First-principles data

Calculations on In on the Ga site (site 3 of 3) in Ga3AlNP3 in Pmm2, No. 25 (sublattice concentration 1/12) with DFT-LDA (remark: doubtful: it includes the strain energy of another functional's geometry) yield an energy of substitution of 0.77 eV.

Calculations on Zn on the Al site (site 2 of 2) in Ga3Al2P2As3 in Cm, No. 8 (sublattice concentration 1/6) with mBEEF (remark: doubtful: it includes the strain energy of another functional's geometry) yield an energy of substitution of 1.61 eV.

Calculations on Sb substituting for Sn in CaLaPt4Sn2 in P-6m2 (1 in 8) with r2SCAN meta-GGA yield an energy of substitution of 0.07 eV.

With PET-OMAD-S (machine-learned potential), we obtain for Ga on the Si site in ZrCo3Si2 in P6/mmm, No. 191 (sublattice concentration 1/12) an energy of substitution of 1.26 eV.